With transition-state theory on optB88-vdW//r2SCAN+rVV10, we obtain for the reaction MoO2Cl2 → MoO2Cl2* (between the inhibitors) at a full inhibitor layer of butanethiol (bound by BuSH → C4H9S* + ½ H2; 5.9 per nm²), less one molecule per cell, on bare molybdenum(110) (in-plane cell area 1.54 nm², pressure of the gas 10 Pa) (remark: not checked against measurements; from a constrained structure, not a true saddle; the adsorbed precursor is ionized, so this holds only at about one per cell; the top may be a constrained point on the way into the layer; with estimated vibrations) a log10 of the site-normalised net rate (s⁻¹) at 250 °C, parallel reactions not considered of 3.9, a log10 of the site-normalised net rate (s⁻¹) at 400 °C, parallel reactions not considered of 3.1 and a log10 of the site-normalised net rate (s⁻¹) at 550 °C, parallel reactions not considered of 2.6.

Calculations on the reaction MoCl5 → MoCl4* + Cl* (opening one of the surface's Si-Si bonds) on Si(110) covered by a monolayer of hydrogen (one atom bound to each uppermost Si) (surface cell area 1.25 nm²) with rev-vdW-DF2//r2SCAN+rVV10 (remark: not checked against measurements; other bonds change too) yield a reaction energy from the separated reactants to the adsorbed products of 0.08 eV.

Calculations on the reaction Hf(NO3)4 → Hf(NO3)3* + NO3* at a full inhibitor layer of (dimethylamino)trimethylsilane (bound by SiMe3(NMe2) + H* → SiC3H9* + C2H7N; 2.5 per nm²), less one molecule per cell, on amorphous HfO$_2$ with 6.7×10¹⁴ OH/cm² (in-plane cell area 1.19 nm², pressure of the gas 10 Pa) with transition-state theory on rev-vdW-DF2//r2SCAN+rVV10 (remark: not checked against measurements; one patch of a glass that a learned potential made; the product can fall back, so it assumes a further step that takes 1 s; with estimated vibrations) yield a log10 of the site-normalised net rate (s⁻¹) at 150 °C, parallel reactions not considered of 1.0, a log10 of the site-normalised net rate (s⁻¹) at 250 °C, parallel reactions not considered of -1.1 and a log10 of the site-normalised net rate (s⁻¹) at 350 °C, parallel reactions not considered of -3.5.

Calculations on the reaction [C4H12NSi]* + Ru(tmm)(CO)3 → [C4H12NSi]Ru(tmm)(CO)2* + CO (Ru(tmm)(CO)3 = tricarbonyl(trimethylenemethane)ruthenium) at a full inhibitor layer of bis(dimethylamino)dimethylsilane (bound by SiMe2(NMe2)2 + H* → SiC4H12N* + C2H7N; 2.0 per nm²), less one molecule per cell, on amorphous MoO$_3$ with an OH density of 4.1 nm⁻², as a model of native Mo oxide (surface cell area 1.46 nm²) with optB88-vdW//r2SCAN+rVV10 (remark: not checked against measurements; one patch of a glass that a learned potential made) yield a reaction energy from the separated reactants to the adsorbed products of 0.22 eV and an energy of the separated products relative to the separated reactants of 0.49 eV.

Calculations on the reaction [C8H17O3P]H* + RuO4 → [C8H17O3P]ORuO2(OH)* at a full inhibitor layer of octylphosphonic acid (bound by OctPO3H2 → PC8H18O3* + ½ H2; 5.4 per nm²) on bare copper(111) (surface cell area 1.48 nm²) with optB88-vdW//r2SCAN+rVV10 (remark: not checked against measurements) yield a ΔE$_{TS}$ (vs. separated reactants) of 0.65 eV, an E$_{TS}$ − E$_{IS}$, with the adsorbed state as initial state (IS) of 1.09 eV and a reaction energy from the separated reactants to the adsorbed products of -1.02 eV.

With optB88-vdW//r2SCAN+rVV10, we obtain for the reaction C3H9Si* + H2O → C3H10OSi + H* at a full inhibitor layer of (dimethylamino)trimethylsilane (bound by SiMe3(NMe2) + H* → SiC3H9* + C2H7N; 2.8 per nm²) on wz-CoO(0001) with 5.7 bridging OH nm⁻², as a model of the native oxide on cobalt (surface cell area 1.40 nm²) (remark: r2SCAN+rVV10 missed its lab check on layers' densities and losses; this method nearly closes the oxide's gap) a reaction energy from the separated reactants to the adsorbed products of -0.14 eV, an energy of the separated products relative to the separated reactants of 0.79 eV and a desorption energy E$_{des}$ of the gas-phase product of 0.93 eV.

With transition-state theory on optB88-vdW//r2SCAN+rVV10, we obtain for the reaction CCTBA → Co2(CO)5(C6H10)* + CO* (CCTBA = dicobalt hexacarbonyl tert-butylacetylene) at a full inhibitor layer of aniline (bound by aniline → C6H6N* + ½ H2; 4.5 per nm²), less one molecule per cell, on bare TiN(100) (1.78 nm² cell, gas at 10 Pa) (remark: not checked against measurements; with estimated vibrations) an Arrhenius E$_a$ of the reaction from the adsorbed state at 250 °C of 1.42 eV, a base-10 logarithm of the unimolecular rate constant from the adsorbed state in s⁻¹ at 250 °C of -0.8, a base-10 logarithm of the reverse rate coefficient in s⁻¹ at 250 °C of 12.5 and a log10(r$_{fwd}$ / s⁻¹) per site at 250 °C, reverse reaction neglected of -6.3.

Calculations on the reaction HfCp(NMe2)3 → C11H22HfN3* + H* (by C-H scission; HfCp(NMe2)3 = (cyclopentadienyl)tris(dimethylamido)hafnium) at a full inhibitor layer of aniline (bound by aniline → C6H6N* + ½ H2; 2.7 per nm²), less one molecule per cell, on bare tungsten(110) (in-plane cell area 1.48 nm², pressure of the gas 10 Pa) with transition-state theory on optB88-vdW//r2SCAN+rVV10 (remark: not checked against measurements; an unconfirmed saddle; with estimated vibrations) yield a base-10 logarithm of the reverse rate coefficient in s⁻¹ at 250 °C of 3.5 and a log10 of the fraction of impinging molecules that react at 250 °C of -2.8.